Task: estimate the ωB97M-V/SMD//B3LYP-D4 result for the aqueous cleavage of the Si-O bond of Si(CH3)-O at a corner of the cage Si4O6, whose other corners bear H (a cluster model of a low-k organosilicate) by water (helped by H3PO4) (extra explicit H2O: 3, etchant: 1 mol/L, pathway: direct, no adduct) (remark: this method missed its lab check).
Answer: overall free-energy barrier ΔG‡ (25 °C, largest climb from the reactants or any earlier minimum) 76.5 kJ mol⁻¹, base-10 logarithm of the per-bond Eyring rate in s⁻¹ at 25 °C and an etchant concentration of 1 mol L⁻¹ -0.6 and log10 of the dilute-limit bimolecular TST rate constant per bond in M⁻¹ s⁻¹ at 25 °C -0.6

Task: estimate the PBE0-D3(BJ)/SMD//B3LYP-D4 result for the aqueous cleavage of the Si-O bond of SiF3-OSi(OH)2F (a cluster model of SiO2) by HF with H3O⁺ (3 further explicit waters, etchant at 1 mol/L, its parts already together, associative path) (remark: this method missed its lab check).
Answer: overall free-energy barrier ΔG‡ (25 °C, largest climb from the reactants or any earlier minimum) 52.3 kJ mol⁻¹ and common logarithm of the transition-state theory (TST) rate per bond per second with 1 molar pre-associated etchant at 25 °C 3.6

Q: What does LC-ωPBE-D3(BJ)/SMD//B3LYP-D4 give for aqueous-phase Ti–O bond breaking by the HF₂⁻ anion in titanium silicate modeled by the Ti(OH)₃-OSi(OH)₃ cluster (3 addl. explicit H2O, 1 M etchant, alt. path (not lowest found), ligand association at the metal first) (remark: this method missed its lab check; the metal has fewer neighbors than in many solids, so may react far more easily than its film; the metal may hold too few waters; ωB97M-V's barriers on metals are below measured ones; forms with a further bridge, which can be much lower, were left out)?
A: The overall free-energy barrier ΔG‡ (25 °C, largest climb from the reactants or any earlier minimum) is 55.1 kJ mol⁻¹.

Task: estimate the LC-ωPBE-D3(BJ)/SMD//B3LYP-D4 result for the aqueous oxidation of the Si-H bond of Si(OSiH3)3-H (a cluster model of silicon's native oxide) by H2O2 with NH3 (extra explicit H2O: 3, etchant: 1 M and preassociated, oxidation: multistep) (remark: this method missed its lab check).
Answer: overall free-energy barrier ΔG‡ (25 °C, largest climb from the reactants or any earlier minimum) 109.7 kJ mol⁻¹ and common logarithm of the transition-state theory (TST) rate per bond per second with 1 molar pre-associated etchant at 25 °C -6.4

Task: estimate the ωB97M-V/SMD//B3LYP-D4 result for Si–N bond scission by aqueous HF/HCl in the SiN_x model cluster Si(NH₂)₃-NHSiH₃ (3 further explicit waters, etchant at 1 mol/L, its parts already together, a second alternative to the lowest path found, associative path) (remark: this method missed its lab check; ωB97M-V's Si-N barriers are far below those from measured etch rates).
Answer: overall free-energy barrier ΔG‡ (25 °C, largest climb from the reactants or any earlier minimum) 66.5 kJ mol⁻¹

Task: estimate the ωB97M-V/C-PCM//B3LYP-D4 result for the aqueous cleavage of the Si-H bond of Si(OSiH3)3-H (a cluster model of silicon's native oxide) by water (helped by ethylenediamine) (extra explicit waters: 3, etchant: 1 M, mechanism: associative) (remark: this method missed its lab check).
Answer: overall free-energy barrier ΔG‡ (25 °C, largest climb from the reactants or any earlier minimum) 66.0 kJ mol⁻¹ and base-10 logarithm of the per-bond Eyring rate in s⁻¹ at 25 °C and an etchant concentration of 1 mol L⁻¹ 1.2

Task: estimate the ωB97M-V/SMD//B3LYP-D4 result for Si–O bond cleavage in Si(OH)₃-OHf(OH)₃ (hafnium silicate cluster model) by HF in aqueous solution (explicit solvation by 3 further H2O, 1 mol dm⁻³ etchant, associative mechanism as an alternative to the lowest route found) (remark: this method missed its lab check; the metal has fewer neighbors than in many solids, so may react far more easily than its film; the metal may hold too few waters; forms with a further bridge, which can be much lower, were left out).
Answer: overall free-energy barrier ΔG‡ (25 °C, largest climb from the reactants or any earlier minimum) 65.1 kJ mol⁻¹

Task: estimate the ωB97M-V/SMD//B3LYP-D4 result for neutral Ge–Si bond hydrolysis in Ge(OH)₃–SiH₃ (SiGe cluster model) in water (3 additional explicit water molecules, pure water, associative mechanism) (remark: this method missed its lab check; ωB97M-V's barriers for Ge and SiGe are far above those from measured etch rates).
Answer: overall free-energy barrier ΔG‡ (25 °C, largest climb from the reactants or any earlier minimum) 171.9 kJ mol⁻¹ and log10(k_Eyring/s⁻¹) per bond at 25 °C in pure water -17.3